Simulation summary

According to DFT (LDA), Nb2CN [P4/mmm] has an average DOS within approximately ±0.2 eV of the Fermi level of 0.449 states/eV per atom and an average electron speed at the Fermi level of 7.660 10⁵ m/s.

At the PET-OMat-S (machine-learned potential) level, MgLaHg2 [Fm-3m] (+2% uniaxial strain along [110]) shows a mean atomic volume of 25.8 A^3/atom.

According to HSE06@PBE, Al2PCl [Pmn21] has a computed VBM–CBM gap of 1.19 eV.

At the DFT (LDA) level, Cu3Au-type PtNi3 shows a mean atomic volume of 11.3 A^3/atom.

At the DFT (r2SCAN) level, a sheet of WSeTe (remark: doubtful) shows an IP of 5.50 eV.

At the DFT-PBEsol level, Al2Hf3Ba3N2 [P-4m2] shows an average DOS within approximately ±0.2 eV of the Fermi level of 0.672 states/eV per atom.

According to SevenNet-0 (machine-learned potential), Sn6O [P-31c] has a lowest zone-center optical phonon frequency (negative if imaginary) of -117.4 cm⁻¹.

According to DFT-PBEsol, chalcopyrite zinc silicon diarsenide has an orientationally averaged effective hole mass (harmonic average) of 0.151 m_0.